DFT results

rh-In2O3, Cu_In defect, 25% Cu | PBEsol+SOC (remark: doubtful) | calculated widest gap near the Fermi level 0.241 eV; vs experiment: undoped In2O3 (corundum (α), R-3c): optical gap = 3.7 eV
F1 H4 K5 (Immm) | DFT (r2SCAN) | hole mass (harmonic mean over directions) 1.800 m_e